Calculated properties

When a (110) film of Hf2NbGa (about 7 Å thick, with Al for the outermost Ga) is calculated with HSE06, the electron work function is 4.51 eV.

We ran HSE03 on the AgLa₂Sr (110) surface (P4mm) (thickness t = 10.6 Å) and found that its electron work function is 2.70 eV.

We ran GGA-PBEsol on the (10-10) surface of La3IrNi2Zn3 (P-62m) (12.3 Å film) and found that its electron work function is 2.72 eV.

When the Ni₂Ti₃ (110) surface (P4/mmm) (thickness t = 4.2 Å) is calculated with r²SCAN+rVV10, the electron work function is 4.08 eV.

We ran LDA on the (100) surface of MnFe2Ni3 (C2/m) (14.9 Å film) and found that its electron work function is 4.19 eV.

We ran HSE06 on the Au₈Cu (001) surface (I4/mmm) (thickness t = 5.9 Å) (remark: doubtful) and found that its electron work function is 4.90 eV.

When the NiPt (001) surface (I4₁/amd) (thickness t = 7.6 Å) is calculated with HSE06 (remark: doubtful), the electron work function is 4.93 eV.

We ran LDA on the AuNiPdSn₂ (112̄0) surface (P3m1) (thickness t = 8.7 Å) and found that its electron work function is 4.67 eV.

We ran LDA on the Br₂Cl₄Cs₂V (100) surface (I4/mmm) (thickness t = 11.0 Å) and found that its electron work function is 5.72 eV.

When the Ag₅La₄Pd₂ (100) surface (P2/m) (thickness t = 22.1 Å) is calculated with GGA-PBEsol, the electron work function is 3.60 eV.

We ran GGA-PBEsol on the BaO₆Ru₂ (010) surface (Pbam) (thickness t = 10.1 Å) and found that its electron work function is 5.37 eV.

We ran HSE06 on the Ir₆Nb₇ (101̄1) surface (R3̄m) (thickness t = 8.9 Å) and found that its electron work function is 4.46 eV.